First-principles data

a mean-field microkinetic model on rev-vdW-DF2 (worse than guessing on published processes) gives thermal atomic layer deposition of Ir by exposing Ir(111) to (η⁵-C₅H₄Me)Ir(η⁴-1,3-C₆H₈), O2 and NH3 in that order (doses: 10 Pa for 2 s then 100 Pa for 10 s then 100 Pa for 10 s, with 5 s purges, chd: 1,3-cyclohexadiene) (remark: this model missed its lab check; the model has no sink for the precursor's carbon, so any that stays limits growth; etching; that may be false, as this functional puts deposition too far uphill; the outcome rests on a by-product's vapour pressure, which is very unsure; etching may be this functional's error) a net Ir growth per cycle (400 °C) of -5.1 atoms/nm².